Calculated properties

RaSnO₃ in P6₃/mmc, #194 was studied in r²SCAN, where its V/N equals 15.2 Å³ per atom.
Within HSE, GaSiTe in P63mc is found to have a calculated direct band gap of 1.64 eV.
Within HSE, KBiTe2 in Fd-3m is found to have a calculated bandgap of 1.83 eV.
Within r²SCAN, the (0001) surface of Mn2Co8Ir10B in P63/mmc is found to have a DFT-r2SCAN H₂O adsorption energy of -0.59 eV.
Within r2SCAN+rVV10, LiSn2Te3 in Immm is found to have a compression modulus of 41 GPa.
ErY₂CuO₆ in C2/m, #12 was studied in r²SCAN, where its ρ equals 6.20 g/cm³ and its formation energy ΔEcp relative to the most competing phases equals 47 meV atom⁻¹.
Within HSE, beta-Ga2O3 in C2/m is found to have a calculated bandgap of 4.17 eV. In the lab, Ga2O3 (C2/m) shows a band gap of 4.9 eV (bulk).
Within r2SCAN+rVV10, the (001) surface of Hg₂CdZn₂Be₃Te₈ in P-4, #81 is found to have a surface energy γ of 0.56 J m⁻².
Within r²SCAN, half-Heusler ZrNiSi is found to have a shear modulus of elasticity of 91 GPa and a modulus of elasticity of 228 GPa.
Within r²SCAN, the (201) surface of Zr₇AgGa₂ in P4/mmm, #123 is found to have a surface energy γ of 1.73 J m⁻².
Within HSE, Mo2SiO8 in C2221 is found to have a calculated bandgap of 2.36 eV.
Within BEEF-vdW, on RPBE's structures, the (001) surface of Ni₇Pd₅ in C2/m, #12 is found to have a BEEF-vdW oxygen adsorption energy E_ads of 0.04 eV, a BEEF-vdW carbon adsorption energy E_ads of 1.86 eV and a BEEF-vdW adsorption energy difference (C minus O) of 1.82 eV.
Within r²SCAN, TiWB₂ in Amm2, #38 is found to have a formation energy from the elements of -0.82 eV/atom.
The (001) surface of Er₃ZnN in Pnma, #62 was studied in r²SCAN, where its surface energy γ equals 1.47 J m⁻².
Within r²SCAN, MgRu₂Ge₂ in I4/mmm, #139 is found to have a net magnetization of 0.00 μB/atom.
high-pressure clinoenstatite (magnesium metasilicate) in C2/c, #15 was studied in r²SCAN, where its net magnetization equals 0.00 μB/atom.
Within r²SCAN, Ba₃Lu₃IrO₉ in R3, #146 is found to have a net magnetization of 0.00 μB/atom.
Within r2SCAN+U, Mg13Mn14O42 in R-3 is found to have a ρ of 4.30 g/cm³, a formation energy ΔEcp relative to the most competing phases of 33 meV atom⁻¹ and an electronic DOS g(EF) of 0.29 per eV per atom.
CsTi2W7Si18N36 in P-6m2 was studied in r²SCAN, where its formation energy from the elements equals -1.14 eV/atom.
Within r²SCAN, CaFeCoSi₂ in I-4m2, #119 is found to have a compression modulus of 103 GPa.
The (102) surface of Na₆(BO₄)(BO₃) in Pc, #7 was studied in r²SCAN, where its surface energy γ equals 0.53 J m⁻².
Within r²SCAN, Ti3Cr3O in Fd-3m is found to have a shear modulus of elasticity of 113 GPa and a modulus of elasticity of 288 GPa.
Within r²SCAN, IrSi2 in P4/mbm is found to have a calculated bandgap of 0.00 eV.
Within r²SCAN, the (010) surface of NbV₅C₃ in C2/m, #12 is found to have a surface energy γ of 2.81 J m⁻².
Rb₃Zr₂I₇ in P2/m, #10 was studied in r2SCAN+rVV10, where its net magnetization equals 0.00 μB/atom.
Within HSE, Ca₂HfTiO₆ in P2₁/c, #14 is found to have a calculated direct band gap of 4.64 eV and a calculated fundamental gap including spin–orbit effects of 4.60 eV.
The (100) surface of In3AsSe3 in Cm was studied in r2SCAN+rVV10 (remark: may be polar), where its surface energy γ equals 0.62 J m⁻².
Within r2SCAN+U with 3.7 eV on Mn, CoMnO2 in R-3m (u: Mn 3.7) is found to have an O₂ evolution overvoltage of 0.57 V, a ΔG_O* − ΔG_OH* of 1.80 eV and a Gibbs free energy of OH adsorption of 1.38 eV.
Within r2SCAN+rVV10, ScInSe₂ in P6₃/mmc, #194 is found to have a shear modulus of elasticity of 29 GPa and a modulus of elasticity of 72 GPa.
Within r2SCAN+rVV10, the (001) surface of KNiVS₄ in P4₂/mnm, #136 (no spin) is found to have an ionization potential of 4.05 eV.
Within r²SCAN, Zr2As2O9 in Cmcm is found to have a formation energy from the elements of -2.32 eV/atom.
CuHgPS₄ in Pna2₁, #33 was studied in NEVPT2, where its Co²⁺ ⁴A_2 → ⁴T_1(F) transition energy equals 0.83 eV and its Co²⁺ ⁴T_1(P) band position equals 2.39 eV.